At the DFT (r2SCAN) level, K3Y15Sn4Se14 in P-1 shows an E_surf for the lowest-energy termination of the most easily formed face of 0.34 J/m^2. According to DFT (r2SCAN), CsSc3Te4 in P-3m1 has an E_surf for the lowest-energy termination of the most easily formed face of 0.33 J/m^2 and an electron work function for the energetically most favorable surface orientation and termination of 1.77 eV. At the DFT (r2SCAN) level, MnFe3Al4 in P4/mmm shows an E_surf for the lowest-energy termination of the most easily formed face of 2.01 J/m^2, an electron work function for the energetically most favorable surface orientation and termination of 4.54 eV and a proportion of aluminum on the lowest-energy crystal face as viewed from above of 96 %. According to DFT (r2SCAN), AcNb4C4 in I4/m has an E_surf for the lowest-energy termination of the most easily formed face of 1.53 J/m^2 and an electron work function for the energetically most favorable surface orientation and termination of 2.37 eV. According to DFT (r2SCAN), Sm4Re3Al5 in C2221 has an E_surf for the lowest-energy termination of the most easily formed face of 1.18 J/m^2. At the DFT (r2SCAN) level, Ba6Sr4Ac2Cu3O6N6 in Immm shows an E_surf for the lowest-energy termination of the most easily formed face of 0.30 J/m^2. At the DFT (r2SCAN) level, Sr2Y2HfCO2N2 in I4/mmm shows an E_surf for the lowest-energy termination of the most easily formed face of 0.37 J/m^2. According to r²SCAN+rVV10, Ca2YO3 in I4/mmm has an E_surf for the lowest-energy termination of the most easily formed face of 0.69 J/m^2 and an electron work function for the energetically most favorable surface orientation and termination of 3.35 eV. At the r²SCAN+rVV10 level, La2NI2 in R-3m shows an E_surf for the lowest-energy termination of the most easily formed face of 0.12 J/m^2 and an electron work function for the energetically most favorable surface orientation and termination of 4.55 eV. According to r²SCAN+rVV10, CsRh4ZnAs3 in P4/mmm has an E_surf for the lowest-energy termination of the most easily formed face of 0.47 J/m^2 and an electron work function for the energetically most favorable surface orientation and termination of 1.26 eV. According to DFT (r2SCAN), Sr2LaW2N6 in I4/mmm has an E_surf for the lowest-energy termination of the most easily formed face of 0.62 J/m^2 and an electron work function for the energetically most favorable surface orientation and termination of 1.37 eV. At the DFT (r2SCAN) level, CsLaRu4As4 in Cmmm shows an E_surf for the lowest-energy termination of the most easily formed face of 0.21 J/m^2 and an electron work function for the energetically most favorable surface orientation and termination of 1.87 eV. At the DFT (r2SCAN) level, Al8NbMo3N16H8 in Pmm2 shows an E_surf for the lowest-energy termination of the most easily formed face of 0.29 J/m^2. According to DFT (r2SCAN), PrZr2Ir2 in I4/mmm has an E_surf for the lowest-energy termination of the most easily formed face of 0.92 J/m^2, an electron work function for the energetically most favorable surface orientation and termination of 2.67 eV and a proportion of iridium on the lowest-energy crystal face as viewed from above of 39 %. According to DFT (r2SCAN), Ca2Y2HfCO2N2 in P4/nmm has an E_surf for the lowest-energy termination of the most easily formed face of 0.79 J/m^2 and an electron work function for the energetically most favorable surface orientation and termination of 1.40 eV. At the DFT (r2SCAN) level, AcW2Si2C in P4/mmm shows an E_surf for the lowest-energy termination of the most easily formed face of 0.63 J/m^2. At the DFT (r2SCAN) level, RbHf12B27 in P6/mmm shows an E_surf for the lowest-energy termination of the most easily formed face of 0.20 J/m^2 and an electron work function for the energetically most favorable surface orientation and termination of 2.33 eV. At the DFT (r2SCAN) level, Ba2Sc4Os2SnGe in Pmma shows an E_surf for the lowest-energy termination of the most easily formed face of 0.24 J/m^2 and an electron work function for the energetically most favorable surface orientation and termination of 1.69 eV. At the DFT (r2SCAN) level, Ca4Si3B18 in I-4m2 (element: Si) shows an E_surf for the lowest-energy termination of the most easily formed face of 0.32 J/m^2, an electron work function for the energetically most favorable surface orientation and termination of 1.62 eV and a proportion of silicon on the lowest-energy crystal face as viewed from above of 47 %. According to DFT (r2SCAN), Sc4ON3 in P4/mmm has an E_surf for the lowest-energy termination of the most easily formed face of 1.29 J/m^2. At the DFT (r2SCAN) level, La3Al2N3 in I4/mmm shows an E_surf for the lowest-energy termination of the most easily formed face of 0.63 J/m^2 and an electron work function for the energetically most favorable surface orientation and termination of 2.08 eV. According to r²SCAN+rVV10, Ba7LaO8 in Fm-3m has an E_surf for the lowest-energy termination of the most easily formed face of 0.42 J/m^2.